crystal, space group, method, remark, result
CrFeAs2, Pmc21, SevenNet-l3i5 (machine-learned potential), doubtful: it relaxed to a cell whose proportions differ from the given one's by over 8%, lowest ω_opt(Γ) (< 0 if imaginary) 106.8 1/cm
Ga2Al2GeO8, #12, MACE-MPA-0+D3(BJ) (machine-learned potential), -, lowest ω_opt(Γ) (< 0 if imaginary) 111.4 1/cm
YSc5N6, #65, PET-MAD-S 1.6 (machine-learned potential), -, lowest ω_opt(Γ) (< 0 if imaginary) 175.0 1/cm
TiSiO4, Cmmm, rigid-ion Morse (force field), -, lowest ω_opt(Γ) (< 0 if imaginary) 39.21 1/cm
Fe2PtNi, #47, SevenNet-l3i5 (machine-learned potential), doubtful: it relaxed to a cell whose proportions differ from the given one's by over 8%, lowest ω_opt(Γ) (< 0 if imaginary) 105.8 1/cm
TaSiC2, #186, GGA-PBEsol, -, lowest ω_opt(Γ) (< 0 if imaginary) 54.37 1/cm
In3GaTe4, P-1, PET-OMat-S (machine-learned potential), -, lowest ω_opt(Γ) (< 0 if imaginary) 48.97 1/cm
YSc2AlN4, #160, LDA, -, lowest ω_opt(Γ) (< 0 if imaginary) 125.5 1/cm
MnFe2Co2, #12, PET-OMat-S (machine-learned potential), -, lowest ω_opt(Γ) (< 0 if imaginary) 197.9 1/cm
TiTaC, #74, PET-OMAD-S (machine-learned potential), -, lowest ω_opt(Γ) (< 0 if imaginary) 131.5 1/cm
MgZn2S2Se, #156, PET-OMAD-S+D3(BJ) (machine-learned potential), -, lowest ω_opt(Γ) (< 0 if imaginary) 48.12 1/cm
Ta2NbC3, #164, PET-MAD-S 1.6 (machine-learned potential), -, lowest ω_opt(Γ) (< 0 if imaginary) 83.35 1/cm
HfSnS4, #74, PET-OMat-S (machine-learned potential), -, lowest ω_opt(Γ) (< 0 if imaginary) 37.16 1/cm
RuCoZnGe, F-43m, GGA-PBEsol, -, lowest ω_opt(Γ) (< 0 if imaginary) 176.7 1/cm
MgCoF4, #65, PET-OMat-S (machine-learned potential), -, lowest ω_opt(Γ) (< 0 if imaginary) 39.30 1/cm
Li4Cl3Br, #166, GGA-PBE, -, lowest ω_opt(Γ) (< 0 if imaginary) 57.89 1/cm; direction-averaged optical dielectric constant 3.083; direction-averaged n(0) 1.756; linear birefringence (e-ray index minus o-ray index) -0.009
Y2ScAlN4, #160, PET-OMAD-S (machine-learned potential), -, lowest ω_opt(Γ) (< 0 if imaginary) 115.1 1/cm
Al4SiO8, #12, MACE-MPA-0 (machine-learned potential), -, lowest ω_opt(Γ) (< 0 if imaginary) 174.9 1/cm
Pb6S5Se, #12, PET-OMat-S (machine-learned potential), -, lowest ω_opt(Γ) (< 0 if imaginary) 14.31 1/cm
In3Se2S, #8, PET-MAD-S 1.6+D3(BJ) (machine-learned potential), -, lowest ω_opt(Γ) (< 0 if imaginary) 38.23 1/cm
ScCdInO4, R3m, MACE-MPA-0 (machine-learned potential), -, lowest ω_opt(Γ) (< 0 if imaginary) 56.39 1/cm
AuInSn2, #123, GGA-PBEsol, -, lowest ω_opt(Γ) (< 0 if imaginary) 42.53 1/cm
Al2PAs, R3m, PET-OMat-S (machine-learned potential), -, lowest ω_opt(Γ) (< 0 if imaginary) 86.56 1/cm
ScTaO4, I-4m2, SevenNet-l3i5+D3(BJ) (machine-learned potential), -, lowest ω_opt(Γ) (< 0 if imaginary) 113.3 1/cm
Ta2NbSi6, C222, GGA-PBEsol, -, lowest ω_opt(Γ) (< 0 if imaginary) 113.0 1/cm
NiIn4, #68, MACE-MPA-0 (machine-learned potential), -, lowest ω_opt(Γ) (< 0 if imaginary) 38.51 1/cm
ZnI2O6, P3, SevenNet-l3i5+D3(BJ) (machine-learned potential), -, lowest ω_opt(Γ) (< 0 if imaginary) 93.25 1/cm
PtCu6, #12, PET-OMAD-S (machine-learned potential), -, lowest ω_opt(Γ) (< 0 if imaginary) 76.71 1/cm
PdNi2, I4/mmm, MEAM (force field), -, lowest ω_opt(Γ) (< 0 if imaginary) 145.2 1/cm
LuScPt2Bi2, #160, PET-OMAD-S (machine-learned potential), -, lowest ω_opt(Γ) (< 0 if imaginary) 57.74 1/cm
YLuV2O8, I-4m2, PET-MAD-S 1.6+D3(BJ) (machine-learned potential), -, lowest ω_opt(Γ) (< 0 if imaginary) 75.19 1/cm
IrCo2Ga3, #123, GGA-PBEsol, -, lowest ω_opt(Γ) (< 0 if imaginary) 84.18 1/cm